harmonic transition-state theory on rev-vdW-DF2 gives the decomposition of surface-bound CH₃C(C)CH₂ to surface-bound CH₃C(C)CH and hydrogen adatom on Ru(101̄1) (remark: this method missed its lab check on barriers) a log10 of the forward rate constant in s⁻¹ (200 °C) of 11.2, a log10 of the forward rate constant in s⁻¹ (300 °C) of 11.6, a log10 of the forward rate constant in s⁻¹ (400 °C) of 11.9 and a log10 of the backward rate constant in s⁻¹ (300 °C, per site at unit coverages) of 6.0.